Simulation summary

Crystal & Symmetry & System & experiment & Theory & Remark & Result \\
\hline
Mg$_{4}$Ag$_{3}$ & I4/mmm, no. 139 & - & - & GGA-PBEsol & - & bulk modulus 63 GPa \\
Cu2ZnSiS3Se & Cm & (010) surface, 11.1 Å film & - & HSE06 & - & surface energy 0.49 J/m2 \\
HfSn$_{3}$S$_{7}$Te & P3m1, no. 156 & - & - & LDA & - & density of states within about 0.4 eV of the Fermi level 0.157 states/eV per atom \\
ordered GaAs$_{0.5}$Sb$_{0.5}$ & P2$_{1}$, no. 4 & (100) face, slab thickness = 3.8 Å & bulk GaAs0.5Sb0.5 (alloy, F-43m): band gap 0.81 eV & HSE06 & - & calculated smallest direct gap 1.335 eV \\
La$_{5}$Co$_{2}$Te & Fmmm, no. 69 & Ni-on-Co substitution, 1/8 substitution & - & r²SCAN & - & density of states within about 0.4 eV of the Fermi level 0.910 states/eV per atom \\
V$_{2}$S$_{3}$ & P-1, no. 2 & - & - & PBEsol+DMFT & - & largest lasting moment of a d shell in the paramagnet 1.909 μB; largest instantaneous moment of a d shell 2.389 μB \\
Ni$_{12}$AlSi$_{3}$ & P4/mmm, no. 123 & - & - & r²SCAN & - & formation energy -0.43 eV/atom \\
NaBaGaF$_{6}$ & P312, no. 149 & neutral missing F atom, 27 atoms per supercell & - & GGA-PBEsol & - & net spin moment of the cell 1 μB; largest spin moment on one atom 0.146 μB \\
VCoSi & R-3m, no. 166 & - & - & HSE06 & - & calculated widest gap near the Fermi level 0.584 eV; calculated gap between filled and empty levels 0.584 eV \\
BaCuCrTe$_{3}$ & P2$_{1}$/m, no. 11 & (010) face, slab thickness = 6.3 Å & - & r²SCAN & - & net magnetic moment 0.50 μB/atom \\
Rb$_{2}$RhCo$_{2}$S$_{4}$ & Fmmm, no. 69 & (110) face, slab thickness = 9.8 Å & - & HISS & - & calculated band gap 1.71 eV \\
CsGdMnSe$_{3}$ & Cmcm, no. 63 & neutral missing Cs atom, 36 atoms per supercell & - & GGA-PBEsol & not the ground state & calculated widest gap near the Fermi level 0.224 eV; calculated gap between filled and empty levels 0.000 eV \\